Crystal & Symmetry & Functional & N(E) within ~0.4 eV of E$_F$ [states/eV per atom] \\
\hline
intermetallic Fe$_2$Al$_3$Sn & Fd-3m, cubic & r²SCAN & 0.662 \\